r²SCAN+rVV10 run on methylated amorphous SiO2 with 2.8 × 10¹⁴ Si-CH3/cm² and 1.4 × 10¹⁴ OH/cm² (SiOCH model), H2 adsorbed on a full inhibitor layer of butyl(dimethylamino)dimethylsilane (bound by SiMe2(nBu)(NMe2) + H* → SiC6H15* + C2H7N; 0.7 per nm²), 1.45 nm² surface unit cell (remark: one patch of a glass that a learned potential made; the slab may have a lower form) finished: closest H···H contact between the adsorbed molecule and the surface = 2.97 Å, total Bader charge of the adsorbed molecule = 0.00 e
r²SCAN+rVV10 run on amorphous Si3N4 with 4.3 NH2 and 4.3 NH per 100 Å² of surface, bis(cyclopentadienyl)dimethylhafnium adsorbed on a full inhibitor layer of butanal (bound by butanal → C4H8O*; 0.9 per nm²), 1.16 nm² surface unit cell (remark: one patch of a glass that a learned potential made; the slab has a lower form) finished: closest H···H contact between the adsorbed molecule and the surface = 1.99 Å, precursor Hf height relative to the top of the undisturbed layer (highest heavy atom) = -1.4 Å, total Bader charge of the adsorbed molecule = 0.00 e
r²SCAN+rVV10 run on AlN(0001), with NH2 on three in four of the top Al atoms and NH3 on the rest, carrying the product of Ru(tmm)(CO)3 → Ru(tmm)(CO)2* + CO, H2 adsorbed, 1.00 nm² surface unit cell (remark: the polar slab has an unscreened field; the precursor's own reaction is doubtful) finished: closest H···H contact between the adsorbed molecule and the surface = 2.48 Å, total Bader charge of the adsorbed molecule = 0.00 e